First-principles data

Pm₂YSi₂ in P4/mbm, compare: mixture by RPBE (remark: 4f levels left out) -> Eg (RPBE) 0.00 eV